Simulation summary

1. KMoCl6 (C2/c): HSE06 computed least direct gap 1.47 eV
2. Cs2PmTbO4 (P2/m): HSE06 (remark: 4f levels left out) computed least direct gap 3.92 eV